DFT results

ScGa2BP4 [Pm] | DFT-PBE | average distance from the P site to its first coordination shell 2.300 Å
RhCo2 [P-6m2], +1% [0001] uniaxial strain | DFT-PBE | net magnetic moment μ 1.38 μB per atom
BaSnS2 [R-3m] | DFT-PBEsol (remark: doubtful) | one-third of the trace of the high-frequency dielectric tensor 8.549 | zero-frequency electronic refractive index (directional average) 2.924
ZrTaGe2 [Pmmm] | PET-OMAD-S (machine-learned potential) | Hill-averaged shear modulus G_H 55.57 GPa | polycrystalline Young's modulus (Hill) 147.5 GPa | Poisson's ratio (Voigt–Reuss–Hill average) 0.327 | longitudinal sound velocity v_l (polycrystalline) 4.674 km s⁻¹ | transverse wave speed c_T in a polycrystalline solid 2.371 km s⁻¹ | Debye temperature from elastic constants 304.6 K
NaBiSn2O6 [P4mm], keeping the NaBiTi2O6 lattice | DFT-PBE | calculated E_g^dir 2.230 eV
TlGeI3 [P2_1/m] | PET-OMat-S (machine-learned potential) | bulk modulus 8 GPa
CSi5 [P3m1] | DFT-PBE | average volume per atom 17.0 Å^3/atom
In2PAs [P3m1] | DFT (LDA) (remark: doubtful) | elastic constant C44 24.11 GPa | Poisson's ratio (Voigt–Reuss–Hill average) 0.299 | theoretical Vickers hardness (H_v, empirical model) 4.380 GPa | longitudinal sound velocity v_l (polycrystalline) 4.363 km s⁻¹ | transverse wave speed c_T in a polycrystalline solid 2.337 km s⁻¹ | Debye temperature from elastic constants 261.5 K